Computed values

| Compound | Space group | Functional | Result |
|---|---|---|---|
| Ge$_{3}$AsP$_{2}$ | C2/m | r2SCAN+rVV10 shifted to the HSE06 gap | refractive index in the long-wavelength limit 3.42; electronic part of the relative permittivity (ε$_{el}$) 11.7; n(589 nm) 3.95; birefringence Δn at long wavelengths 0.031; birefringence (λ = 589 nm) 0.190; absorption threshold for vertical transitions at α = 1 μm⁻¹ 1.56 eV |
| CuIBr5 | P-1 | r2SCAN+rVV10 | Cu–Br nearest-neighbor distance 2.39 Å; I–Br nearest-neighbor distance 2.62 Å |
| LaYCu2O2S2 | P4mm | r2SCAN | average Bader volume per La atom 18.6 Å^3; average Bader volume per Y atom 13.6 Å^3; average Bader volume per Cu atom 12.6 Å^3; average Bader volume per O atom 12.6 Å^3; average Bader volume per S atom 22.8 Å^3 |
| VAgAl$_{2}$ | P4/mmm | r2SCAN | color coordinate L* 76; CIELAB a* (+ red, − green) 3; CIELAB b* 2; C* 3 |